optB88-vdW//r2SCAN+rVV10 gives the reaction HfCl4 → HfCl3* + Cl* (opening one of the surface's Si-O bonds) on α-cristobalite SiO2(101) surface with 4.9 OCH3 groups per nm² (in-plane cell area 1.63 nm²) (remark: not checked against measurements) a ΔE, separated reactants → adsorbed products of 0.47 eV. rev-vdW-DF2//r2SCAN+rVV10 gives the reaction Mo(CO)6 → Mo(CO)5* + CO* at a full inhibitor layer of aniline (bound by aniline → C6H6N* + ½ H2; 4.5 per nm²), less one molecule per cell, on bare TiN(100) surface (in-plane cell area 1.78 nm²) (remark: not checked against measurements) a ΔE, separated reactants → adsorbed products of 0.58 eV. RPBE//r2SCAN+rVV10 predicts that the reaction C4H9S* + H2 → BuSH + H* at a full inhibitor layer of butanethiol (bound by BuSH → C4H9S* + ½ H2; 6.1 per nm²) on bare W(110) (1.48 nm² cell) (remark: r2SCAN+rVV10 missed its lab check on layers' densities and losses) has a ΔE, separated reactants → adsorbed products of 1.15 eV, an E(separated products) − E(separated reactants) of 0.39 eV and an E_des of the gaseous product of -0.76 eV. ωB97M-V//r2SCAN+rVV10 predicts that the reaction HfCl4 → HfCl3* + Cl* at a full inhibitor layer of 1-hexyne (bound by BuCCH + OH* → C6H9* + H2O; 5.0 per nm²), less one molecule per cell, on amorphous HfO2 with 6.7 OH per 100 Å² of surface (in-plane cell area 1.19 nm²) (remark: not checked against measurements; one patch of a glass that a learned potential made) has a ΔE, separated reactants → adsorbed products of -1.78 eV.